According to optB88-vdW//rev-vdW-DF2, SiH<sub>3</sub>SiH<sub>2</sub>SiH<sub>2</sub> on Mo<sub>3</sub>Si(110) with Si termination and an I precoverage of 5.9 per nm² (1.35 nm² cell) (remark: the same calculation in rev-vdW-DF2 missed its lab check on clean surfaces) has a ΔE<sub>f</sub> [SiH<sub>4</sub>(g)/H<sub>2</sub>(g) reference] of 0.24 eV.
At the r²SCAN-D4//ωB97X-D3(BJ) level, the gas-phase ligand exchange WO2(CH3)Cl + Al(CH3)3 → WO2(CH3)2 + Al(CH3)2Cl (remark: not checked against measurements) shows an enthalpy change of the reaction at 298 K of -31.9 kJ/mol.
At the PBEsol + Kubo-Greenwood level, amorphous solid Ti<sub>45</sub>B<sub>30</sub>N<sub>25</sub> (melt-quenched, atoms at rest) (remark: the same calculation in r2SCAN missed its lab check on glasses; some light atoms bonded to each other; a learned potential made the glass) shows a residual resistivity ρ<sub>0</sub> of 222 μΩ-cm.
According to HSE06 on r²SCAN geometries, brittle cleavage parallel to the (11-21) crystallographic plane of Si<sub>3</sub>N<sub>4</sub> (P6<sub>3</sub>/m, No. 176) (β-Si3N4-type structure, a corrugated cut whose sides interlock by 0.52 Å, with Si outermost on both sides) (remark: not checked against measurements; a lower structure may be missing; may depend on the slab's thickness) has a relaxed work of separation W<sub>sep</sub> in the 1×1 surface cell (both surfaces combined) of 5.77 J/m^2.
According to HSE06 on r²SCAN geometries, an H atom (of a hydroxyl; nearest O at 0.970 and 2.24 Å; its O has Ga at 1.94 Å (which has 5 O), In at 2.32 Å (6 O), In at 2.59 Å (5 O)) at interstitial H (charge -1; as a hydroxyl; nearest metals Ga at 2.3 Å, Ga at 2.6 Å, In at 2.6 Å, In at 2.9 Å and Ga at 3.1 Å) in amorphous In-Ga-O with In:Ga = 1:1 (remark: such values missed their lab check, which had only other elements; a learned potential made the glass; metals trap two of the electrons, and in HSE06 such forms are almost never as stable as charge +1; includes a lasting rearrangement of the glass) has a ²H quadrupole coupling constant C_Q of 0.293 MHz and a η (EFG) of 0.03.
According to HSE06 on r²SCAN geometries, an O atom (bonded to 1 In and 2 Ga at 1.84 to 2.23 Å) in amorphous oxide with a metal composition of In:Ga:Zn = 2:3:1 (defect-free, quenched sample 6) (remark: such values missed their lab check; a learned potential made the glass) has an oxygen-17 quadrupolar coupling C_Q of 5.62 MHz.
According to optB86b-vdW on r²SCAN geometries, vanadium replacing Si in CoSi<sub>2</sub> (Fm-3m, No. 225) (remark: not checked against measurements) has a heat of solution of vanadium (references: bulk V and bulk Si) of 0.07 eV.
At the HSE06 level, the (Nb<sub>Zr</sub> + Y<sub>Zr</sub>) complex in baddeleyite (ZrO<sub>2</sub>) (charge +1, spin 1/2, about C1 symmetry, nucleus: Zr with 7 O at 2.07 to 2.19 Å, 2.19 Å from the atom with the most spin) (remark: the isotropic part lacks core polarization) shows a Zr-91 spin-dipolar hyperfine constant A<sub>dip</sub> (A∥ = A<sub>iso</sub> + 2A_dip) of 0.57 MHz.
At the optB88-vdW//rev-vdW-DF2 level, the reaction N2H4* → NH2NH* + H* on Mo(110) precovered with 2.9 (CH3)3CN per nm² (1.75 nm² cell) (remark: the same calculation in rev-vdW-DF2 missed its lab check on clean surfaces' barriers; any barrier to entering the layer is left out) shows a transition-state energy referenced to the vapour-phase reactant of -0.61 eV.
At the r²SCAN level, an O atom (neighbours Ga at 1.93 Å (which has 4 O), Ga at 1.94 Å (4 O), Zn at 2.03 Å (4 O), Ga at 2.09 Å (5 O); 3.52 Å from the defect) at an O vacancy holding one H (charge +1; as H on metal; the missing O was bonded to 3 Ga; nearest metals Ga at 1.6 Å, Ga at 2.7 Å, Ga at 3.2 Å, Ga at 3.4 Å and Zn at 3.4 Å) in amorphous Ga-Zn oxide (Ga:Zn = 2:1) (remark: such values missed their lab check; a learned potential made the glass; the sign means little, as η is near 1) shows an oxygen-17 quadrupolar coupling C_Q of -4.43 MHz and a η (EFG) of 0.96.
At the PBEsol level, Cl diffusion along the Σ9 (114)[1-10] STGB in fcc Cu (remark: the same calculation in r2SCAN missed its lab check; may depend on the cell's width) shows an activation energy for migration of the Cl interstitial or interstitialcy along [22-1] of 1.64 eV.
At the harmonic transition-state theory on r²SCAN+rVV10//rev-vdW-DF2 level, the reaction SiH3CH3* → CH3* + SiH3* on Si-terminated TaSi2(10-12) precovered with 11.8 Si per nm² (1.53 nm² cell) (remark: the same calculation in rev-vdW-DF2 missed its lab check on clean surfaces' barriers) shows a log10 of the forward rate constant in s⁻¹ at 200 °C of -4.7, a log10 of the forward rate constant in s⁻¹ at 300 °C of -1.9, a log10 of the forward rate constant in s⁻¹ at 400 °C of 0.1, a log₁₀(k_−1/s⁻¹), reverse step, per site with θ = 1 for each reacting adsorbate, T = 300 °C of -13.7 and a log10 of the reactive uptake coefficient per gas-surface collision at T = 300 °C of -13.7.
According to r²SCAN, an O atom (bonded to 3 Ga; 3.25 Å from the defect) at an O vacancy (charge 0; the missing O was bonded to 1 In and 2 Ga; nearest metals Ga at 1.4 Å, In at 2.0 Å, Ga at 2.7 Å, Ga at 2.9 Å and Ga at 3.3 Å) in amorphous In-Ga oxide (In:Ga = 1:5) (remark: not checked against measurements; a learned potential made the glass; with the core hole its sign may differ) has an initial-state O 1s core-level binding energy shift relative to the O average in the defect-free film of 0.27 eV and an initial-state O 1s core-level binding energy shift relative to the same atom in the defect-free structure of 0.00 eV.
According to r²SCAN+rVV10, the band of the bend of CH bonded to two C and Ir (mixed with the C-C stretch of CH bonded to two C and Ir; bend of CH bonded to two C and Pt; the 4th highest in wavenumber of 6 such; one mode per cell) at the reacting site after the step Pt(MeCp)Me3 → Pt(MeCp)Me2* + Me* on bare iridium (111) substrate (1.0 nm² cell) (remark: such values missed their lab check in r2SCAN+rVV10; other bonds also changed, which the equation doesn't show; the product may have lower forms) has an ω<sub>harm</sub> of 941 cm-1.
At the HSE06-D3(BJ)//r²SCAN+rVV10 with a ωB97M-V cluster correction level, the etch step (*Ge)(*GeF)GeF2 + HF(g) → (*GeF)GeF3 + *GeH (HF breaking the Ge-Ge back bond; once the site has reacted with 1 F2) on Ge(110), with one F on each top Ge atom (1.36 nm² cell) (remark: r2SCAN+rVV10 missed its lab check on barriers) shows an energy barrier from the adsorbed reactants to the transition state of 1.35 eV, a transition-state energy relative to the separated reactants of 0.97 eV and a reverse activation barrier of 1.35 eV.
According to HSE06 on r²SCAN geometries, an O vacancy (charge +1; the missing O was bonded to 3 Ga; nearest metals Ga at 1.9 Å, Ga at 2.1 Å, Ga at 2.9 Å, Ga at 3.0 Å and Zn at 3.5 Å) in amorphous Ga-Zn oxide (Ga:Zn = 5:1) (remark: not checked against measurements; a learned potential made the glass; this form is never the stable one in HSE06) has a standard deviation of the complete electron paramagnetic resonance line shape from hyperfine coupling to indium, gallium and hydrogen nuclei of 109.2 mT, a residual In, Ga and H hyperfine-induced ESR width without the dominant nucleus (SD of the full spectrum about its centre) of 10.2 mT and a spin participation ratio (as a fraction of a cell of about 170 atoms) of 0.026.